Computed values

| crystal | symmetry | case | theory | remark | result |
|---|---|---|---|---|---|
| orthorhombic LuSi | Cmcm | ideal stoichiometry | PBEsol + transition-state theory with r²SCAN vibrations | the same calculation in r2SCAN missed its lab check on diffusion in compounds; a lower path may exist | Arrhenius activation energy at 300 °C of the net-transport (not tracer) diffusivity of Lu (along a) 4.51 eV; log10 of the net-transport (not tracer) diffusivity of Lu in cm²/s at 100 °C (along a) -61.7; log10 of the net-transport (not tracer) diffusivity of Lu in cm²/s at 300 °C (along a) -40.4; log10 of the net-transport (not tracer) diffusivity of Lu in cm²/s at 400 °C (along a) -34.5 |
| cubic Al₂Lu | Fd3̄m | ideal stoichiometry | r²SCAN + transition-state theory with r²SCAN vibrations | this method missed its lab check on diffusion in compounds; a lower path may exist | Arrhenius activation energy at 300 °C of the net-transport (not tracer) diffusivity of Lu 2.83 eV; log10 of the net-transport (not tracer) diffusivity of Lu in cm²/s at 100 °C -40.2; log10 of the net-transport (not tracer) diffusivity of Lu in cm²/s at 300 °C -26.8; log10 of the net-transport (not tracer) diffusivity of Lu in cm²/s at 400 °C -23.1; prefactor of the net-transport (not tracer) diffusivity of Lu 0.01 cm²/s; activation volume of the net-transport (not tracer) diffusivity of Lu 1.42 atomic volumes |
| Al3Lu | Pm-3m | 0.2 at.% excess Al | PBEsol + transition-state theory with r²SCAN vibrations | the same calculation in r2SCAN missed its lab check on diffusion in compounds; a lower path may exist | Arrhenius activation energy at 300 °C of the net-transport (not tracer) diffusivity of Lu 3.50 eV; log10 of the net-transport (not tracer) diffusivity of Lu in cm²/s at 100 °C -48.8; log10 of the net-transport (not tracer) diffusivity of Lu in cm²/s at 300 °C -32.4; log10 of the net-transport (not tracer) diffusivity of Lu in cm²/s at 400 °C -27.8 |